DFT results

At the r2SCAN level, Zr4Nb4SiGe3 (I4mm) shows a lowest ω_opt(Γ) (< 0 if imaginary) of 88.14 cm^-1.